First-principles data

LAK on r2SCAN geometries run on indium-doped diamond (Fd-3m, 1.56% of C sites substituted, 2.8×10²¹ cm⁻³), without spin-orbit coupling, periodic arrangement of neutral dopant atoms, undoped bulk r2SCAN cell dimensions (remark: not checked against measurements; the valence band edge is ill-defined) finished: calculated second-lowest majority-spin in-gap impurity band, mean energy above the VBM = 0.77 eV, calculated second-lowest majority-spin gap impurity band minimum relative to the VBM = 0.60 eV, calculated top of the second-lowest in-gap impurity band (majority spin) vs. VBM = 1.08 eV, occupancy of the second-lowest majority-spin band of impurity states in the forbidden gap = 100 %, In weight of the second-lowest majority-spin in-gap impurity band = 24 %, 2nd-lowest majority-spin in-gap IB weight on In's neighbors = 35 %
TASK on r2SCAN geometries run on Re-doped ZnO (P63mc, 2.78% of Zn sites substituted, 1.2×10²¹ cm⁻³), neutral-dopant supercell, cell held at the pristine r2SCAN lattice, point symmetry 1 at the site, spin-orbit coupling omitted (remark: not checked against measurements; another form is close in energy, and other methods may prefer it) finished: calculated second-lowest majority-spin in-gap impurity band, mean energy above the VBM = 0.94 eV, calculated second-lowest majority-spin gap impurity band minimum relative to the VBM = 0.78 eV, calculated top of the second-lowest in-gap impurity band (majority spin) vs. VBM = 0.98 eV, occupancy of the second-lowest majority-spin band of impurity states in the forbidden gap = 100 %, Re weight of the second-lowest majority-spin in-gap impurity band = 39 %, 2nd-lowest majority-spin in-gap IB weight on Re's neighbors = 22 %
r2SCAN run on C-doped InAlP₂ (P-4m2, 3.12% of In sites substituted, 3.4×10²⁰ cm⁻³), chemically ordered alloy, neutral supercell dopants, host r2SCAN lattice constants, m site symmetry, SOC neglected (remark: not checked against measurements; another form is close in energy, and other methods may prefer it) finished: calculated second-lowest majority-spin in-gap impurity band, mean energy above the VBM = 1.74 eV, calculated second-lowest majority-spin gap impurity band minimum relative to the VBM = 1.46 eV, calculated top of the second-lowest in-gap impurity band (majority spin) vs. VBM = 1.94 eV, occupancy of the second-lowest majority-spin band of impurity states in the forbidden gap = 0.0 %, C weight of the second-lowest majority-spin in-gap impurity band = 12 %, 2nd-lowest majority-spin in-gap IB weight on C's neighbors = 26 %
HSE06 on r2SCAN geometries run on β-Ga2O3 (C2/m) with Re on 4.17% of the Ga sites (1.6×10²¹ cm⁻³), periodic array of neutral dopants, site beside 6 O, at the undoped r2SCAN lattice, site symmetry m, no spin-orbit coupling (remark: not checked against measurements) finished: calculated second-lowest majority-spin in-gap impurity band, mean energy above the VBM = 3.30 eV, calculated second-lowest majority-spin gap impurity band minimum relative to the VBM = 3.25 eV, calculated top of the second-lowest in-gap impurity band (majority spin) vs. VBM = 3.33 eV, occupancy of the second-lowest majority-spin band of impurity states in the forbidden gap = 100 %, Re weight of the second-lowest majority-spin in-gap impurity band = 82 %, 2nd-lowest majority-spin in-gap IB weight on Re's neighbors = 8 %